We ran PBEsol + Boltzmann transport with a constant mean free path on CuSiTi (Pnma) (r2SCAN-relaxed structure, b < a < c) (remark: the same calculation in r2SCAN missed its lab check) and found that its apparent carrier conc. n_Hall at 295 K (from magnitude of avg. RH) is 2.14 ×10²² cm⁻³ and its 295 K Hall mobility per nm of MFP is 1.59 cm²/Vs.
We ran r2SCAN + SOC + Boltzmann transport with a constant mean free path on NiPRh (P-62m) (r2SCAN-optimized geometry) (remark: the same calculation in r2SCAN missed its lab check; the mean Hall coefficient's sign depends on the scattering that is assumed) and found that its apparent carrier conc. n_Hall at 295 K (from magnitude of avg. RH) is 1.57 ×10²² cm⁻³ and its 295 K Hall mobility per nm of MFP is 2.14 cm²/Vs.
When Ge3Rh5 (Pbam) (r2SCAN cell and atomic positions, with b > a > c) is calculated with HSE06 + Boltzmann transport with a constant mean free path (remark: the same calculation in r2SCAN missed its lab check), the apparent carrier conc. n_Hall at 295 K (from magnitude of avg. RH) is 8.57 ×10²² cm⁻³ and the 295 K Hall mobility per nm of MFP is 0.353 cm²/Vs.
We ran r2SCAN + SOC + Boltzmann transport with a constant mean free path on A15 triniobium aluminide (Pm-3n) (r2SCAN-optimized geometry) (remark: the same calculation in r2SCAN missed its lab check; the lattice has imaginary phonons at 295 K in one or more functionals) and found that its apparent carrier conc. n_Hall at 295 K (from magnitude of avg. RH) is 3.88 ×10²² cm⁻³ and its 295 K Hall mobility per nm of MFP is 2.00 cm²/Vs.
When Ta5Ni4P4 (I4/m) (r2SCAN structure) is calculated with PBEsol + Boltzmann transport with a constant mean free path (remark: the same calculation in r2SCAN missed its lab check), the apparent carrier conc. n_Hall at 295 K (from magnitude of avg. RH) is 3.01 ×10²² cm⁻³ and the 295 K Hall mobility per nm of MFP is 0.878 cm²/Vs.
When SnYZn (P6_3/mmc) (r2SCAN-optimized geometry) is calculated with LAK + Boltzmann transport with a constant mean free path (remark: the same calculation in r2SCAN missed its lab check), the apparent carrier conc. n_Hall at 295 K (from magnitude of avg. RH) is 0.431 ×10²² cm⁻³ and the 295 K Hall mobility per nm of MFP is 2.83 cm²/Vs.
When Chevrel-phase Mo3Se4 (r2SCAN-optimized geometry) is calculated with r2SCAN + Boltzmann transport with a constant mean free path (remark: this method missed its lab check; the bands' parts of the mean Hall coefficient nearly cancel, so unequal scattering could change even its sign), the apparent carrier conc. n_Hall at 295 K (from magnitude of avg. RH) is 0.472 ×10²² cm⁻³ and the 295 K Hall mobility per nm of MFP is 1.80 cm²/Vs.
We ran HSE06 + Boltzmann transport with a constant mean free path on B3Ni4 (C2/c) (r2SCAN-relaxed structure, b < a < c) (remark: the same calculation in r2SCAN missed its lab check) and found that its apparent carrier conc. n_Hall at 295 K (from magnitude of avg. RH) is 5.28 ×10²² cm⁻³ and its 295 K Hall mobility per nm of MFP is 0.661 cm²/Vs.
When BiO6Re2 (C2/c) (r²SCAN geometry, b < c < a setting) is calculated with r2SCAN + SOC + Boltzmann transport with a constant mean free path (remark: the same calculation in r2SCAN missed its lab check; so anisotropic that a polycrystal's value can lie far from the mean), the apparent carrier conc. n_Hall at 295 K (from magnitude of avg. RH) is 1.68 ×10²² cm⁻³ and the 295 K Hall mobility per nm of MFP is 1.14 cm²/Vs.
We ran r2SCAN + Boltzmann transport with a constant mean free path on Hf2Ni2Sn (P4/mbm) (r2SCAN-optimized geometry) (remark: this method missed its lab check; so anisotropic that a polycrystal's value can lie far from the mean) and found that its apparent carrier conc. n_Hall at 295 K (from magnitude of avg. RH) is 1.66 ×10²² cm⁻³ and its 295 K Hall mobility per nm of MFP is 2.21 cm²/Vs.
When BaGe3Pt (I4mm) (r2SCAN-optimized geometry) is calculated with HSE06 + Boltzmann transport with a constant mean free path (remark: the same calculation in r2SCAN missed its lab check), the apparent carrier conc. n_Hall at 295 K (from magnitude of avg. RH) is 4.46 ×10²² cm⁻³ and the 295 K Hall mobility per nm of MFP is 0.778 cm²/Vs.
We ran LAK + Boltzmann transport with a constant mean free path on La3Te4 (I-43d) (r2SCAN structure) (remark: the same calculation in r2SCAN missed its lab check; without dispersion, so weakly bound layers or chains may lie too far apart) and found that its apparent carrier conc. n_Hall at 295 K (from magnitude of avg. RH) is 0.461 ×10²² cm⁻³ and its 295 K Hall mobility per nm of MFP is 4.64 cm²/Vs.
When L21 AlCu2Ti (r2SCAN-optimized geometry) is calculated with PBEsol + Boltzmann transport with a constant mean free path (remark: the same calculation in r2SCAN missed its lab check), the apparent carrier conc. n_Hall at 295 K (from magnitude of avg. RH) is 3.23 ×10²² cm⁻³ and the 295 K Hall mobility per nm of MFP is 1.69 cm²/Vs.
When Cs5Hg19 (I4/m) (r2SCAN-optimized geometry) is calculated with r2SCAN + SOC + Boltzmann transport with a constant mean free path (remark: the same calculation in r2SCAN missed its lab check), the apparent carrier conc. n_Hall at 295 K (from magnitude of avg. RH) is 0.211 ×10²² cm⁻³ and the 295 K Hall mobility per nm of MFP is 6.09 cm²/Vs.
We ran LAK + Boltzmann transport with a constant mean free path on CdMo6Se8 (R-3) (r2SCAN-optimized geometry) (remark: the same calculation in r2SCAN missed its lab check) and found that its apparent carrier conc. n_Hall at 295 K (from magnitude of avg. RH) is 0.849 ×10²² cm⁻³ and its 295 K Hall mobility per nm of MFP is 1.54 cm²/Vs.
We ran HSE06 + Boltzmann transport with a constant mean free path on fluorite-type LaH2 (Fm-3m) (r2SCAN structure) (remark: the same calculation in r2SCAN missed its lab check) and found that its apparent carrier conc. n_Hall at 295 K (from magnitude of avg. RH) is 79.7 ×10²² cm⁻³ and its 295 K Hall mobility per nm of MFP is 0.0447 cm²/Vs.
When Ba3Hg10In (Immm) (structure optimized with r2SCAN, axes chosen so that c > b > a) is calculated with HSE06 + Boltzmann transport with a constant mean free path (remark: the same calculation in r2SCAN missed its lab check), the apparent carrier conc. n_Hall at 295 K (from magnitude of avg. RH) is 10.8 ×10²² cm⁻³ and the 295 K Hall mobility per nm of MFP is 0.213 cm²/Vs.
When La2Ni5B4 (C2/m) (r2SCAN structure, axes b < c < a) is calculated with HSE06 + Boltzmann transport with a constant mean free path (remark: the same calculation in r2SCAN missed its lab check; so anisotropic that a polycrystal's value can lie far from the mean), the apparent carrier conc. n_Hall at 295 K (from magnitude of avg. RH) is 3.35 ×10²² cm⁻³ and the 295 K Hall mobility per nm of MFP is 0.712 cm²/Vs.
When MoSi2-type Au2Al (I4/mmm) (r2SCAN structure) is calculated with HSE06 + Boltzmann transport with a constant mean free path (remark: the same calculation in r2SCAN missed its lab check; the lattice has imaginary phonons at 295 K in one or more functionals), the apparent carrier conc. n_Hall at 295 K (from magnitude of avg. RH) is 3.56 ×10²² cm⁻³ and the 295 K Hall mobility per nm of MFP is 1.58 cm²/Vs.
We ran PBEsol + Boltzmann transport with a constant mean free path on Cu9S5 (R-3m) (r2SCAN-optimized geometry) (remark: the same calculation in r2SCAN missed its lab check; so anisotropic that a polycrystal's value can lie far from the mean) and found that its apparent carrier conc. n_Hall at 295 K (from magnitude of avg. RH) is 0.546 ×10²² cm⁻³ and its 295 K Hall mobility per nm of MFP is 3.78 cm²/Vs.
When CsCl-type FeTi (r2SCAN-optimized geometry) is calculated with PBEsol + Boltzmann transport with a constant mean free path (remark: the same calculation in r2SCAN missed its lab check), the apparent carrier conc. n_Hall at 295 K (from magnitude of avg. RH) is 2.24 ×10²² cm⁻³ and the 295 K Hall mobility per nm of MFP is 1.37 cm²/Vs.
When PdSn3 (Cmce) (r²SCAN geometry, b < c < a setting) is calculated with LAK + Boltzmann transport with a constant mean free path (remark: the same calculation in r2SCAN missed its lab check), the apparent carrier conc. n_Hall at 295 K (from magnitude of avg. RH) is 3.95 ×10²² cm⁻³ and the 295 K Hall mobility per nm of MFP is 0.817 cm²/Vs.
When AuLi2Sn (F-43m) (r2SCAN-optimized geometry) is calculated with HSE06 + Boltzmann transport with a constant mean free path (remark: the same calculation in r2SCAN missed its lab check), the apparent carrier conc. n_Hall at 295 K (from magnitude of avg. RH) is 2.70 ×10²² cm⁻³ and the 295 K Hall mobility per nm of MFP is 1.93 cm²/Vs.
We ran r2SCAN + Boltzmann transport with a constant mean free path on Al4Zr5 (P6_3/mcm) (r2SCAN-optimized geometry) (remark: this method missed its lab check; so anisotropic that a polycrystal's value can lie far from the mean) and found that its apparent carrier conc. n_Hall at 295 K (from magnitude of avg. RH) is 1.77 ×10²² cm⁻³ and its 295 K Hall mobility per nm of MFP is 1.80 cm²/Vs.
We ran r2SCAN + Boltzmann transport with a constant mean free path on Sb3SiZr5 (P6_3/mcm) (r2SCAN-optimized geometry) (remark: this method missed its lab check) and found that its apparent carrier conc. n_Hall at 295 K (from magnitude of avg. RH) is 0.399 ×10²² cm⁻³ and its 295 K Hall mobility per nm of MFP is 5.47 cm²/Vs.
We ran r2SCAN + SOC + Boltzmann transport with a constant mean free path on AgBi6S9 (C2/m) (r2SCAN-relaxed structure, b < a < c) (remark: the same calculation in r2SCAN missed its lab check; without dispersion, so weakly bound layers or chains may lie too far apart; so anisotropic that a polycrystal's value can lie far from the mean; numerically unsure, as it hardly conducts in one direction) and found that its apparent carrier conc. n_Hall at 295 K (from magnitude of avg. RH) is 0.0959 ×10²² cm⁻³.
We ran r2SCAN + SOC + Boltzmann transport with a constant mean free path on Al2Ca3Ge2 (Immm) (structure optimized with r2SCAN, axes chosen so that c > b > a) (remark: the same calculation in r2SCAN missed its lab check; so anisotropic that a polycrystal's value can lie far from the mean) and found that its apparent carrier conc. n_Hall at 295 K (from magnitude of avg. RH) is 2.57 ×10²² cm⁻³ and its 295 K Hall mobility per nm of MFP is 0.638 cm²/Vs.
When La2Rh3Si5 (Ibam) (r2SCAN cell and atomic positions, with b > a > c) is calculated with HSE06 + Boltzmann transport with a constant mean free path (remark: the same calculation in r2SCAN missed its lab check), the apparent carrier conc. n_Hall at 295 K (from magnitude of avg. RH) is 1.52 ×10²² cm⁻³ and the 295 K Hall mobility per nm of MFP is 1.64 cm²/Vs.
We ran r2SCAN + Boltzmann transport with a constant mean free path on GeNiSr (Pnma) (r2SCAN-relaxed structure, b < a < c) (remark: this method missed its lab check; so anisotropic that a polycrystal's value can lie far from the mean) and found that its apparent carrier conc. n_Hall at 295 K (from magnitude of avg. RH) is 1.75 ×10²² cm⁻³ and its 295 K Hall mobility per nm of MFP is 1.36 cm²/Vs.
We ran HSE06 + Boltzmann transport with a constant mean free path on Ni3Sn2 (Pnma) (r2SCAN structure, axes b < a < c) (remark: the same calculation in r2SCAN missed its lab check) and found that its apparent carrier conc. n_Hall at 295 K (from magnitude of avg. RH) is 3.62 ×10²² cm⁻³ and its 295 K Hall mobility per nm of MFP is 1.23 cm²/Vs.
When Ca4Rh3H12 (Im-3m) (r2SCAN structure) is calculated with HSE06 + Boltzmann transport with a constant mean free path (remark: the same calculation in r2SCAN missed its lab check; the mean Hall coefficient's sign depends on the scattering that is assumed), the apparent carrier conc. n_Hall at 295 K (from magnitude of avg. RH) is 12.6 ×10²² cm⁻³ and the 295 K Hall mobility per nm of MFP is 0.236 cm²/Vs.
When L12 ScIr3 (Pm-3m) (r2SCAN structure) is calculated with r2SCAN + SOC + Boltzmann transport with a constant mean free path (remark: the same calculation in r2SCAN missed its lab check), the apparent carrier conc. n_Hall at 295 K (from magnitude of avg. RH) is 11.6 ×10²² cm⁻³ and the 295 K Hall mobility per nm of MFP is 0.770 cm²/Vs.